DFT results

Task: estimate the r²SCAN result for TaW₂ (Fmmm).
Answer: bulk modulus 279 GPa

Task: estimate the r²SCAN result for Ca₂MnGaO₅ (Ima2).
Answer: shear modulus 62 GPa and Young's modulus 162 GPa

Q: What does r2SCAN+rVV10 give for Ba₉In₃O₂ (P3̄m1)?
A: The formation energy is -1.1 eV/atom.

Task: estimate the PBEsol result for ZrNbN (P4/nmm).
Answer: formation energy -1.2 eV/atom